Crystal  Symmetry  Case  Method  Remark  Result
CuS  Pmmn  -  OFR2  -  density of states within about 0.2 eV of the Fermi energy 0.937 states/eV per atom; ⟨v_F⟩ 3.351 10⁵ m/s
Cu₂NbRu  P4/mmm  -  SCAN  -  density of states within about 0.2 eV of the Fermi energy 0.671 states/eV per atom; ⟨v_F⟩ 3.662 10⁵ m/s
AlMoSi  Fdd2  on the lattice of TaAlSi  r2SCAN+SOC  -  density of states within about 0.2 eV of the Fermi energy 0.643 states/eV per atom
CGeSi₂  P4̄m2  -  LDA  -  density of states within about 0.2 eV of the Fermi energy 0.093 states/eV per atom
Ge₂La₂TiZr  Immm  -  r2SCAN  -  density of states within about 0.2 eV of the Fermi energy 1.356 states/eV per atom
Hf₂S  P6₃/mmc  -1.5% biaxial strain in the (0001) plane  GW (G0W0@PBEsol)  doubtful  density of states within about 0.2 eV of the Fermi energy 0.436 states/eV per atom
Bi₅Ga₃In₂  I4̄m2  +1.6% biaxial strain in the (100) plane  optB88-vdW  -  density of states within about 0.2 eV of the Fermi energy 0.153 states/eV per atom
AlAs₂In₂N  P3m1  -  r2SCAN  -  density of states within about 0.2 eV of the Fermi energy 0.099 states/eV per atom